- strontium hafnate [R-3, #148]: LDA volume per atom 14 Å^3/atom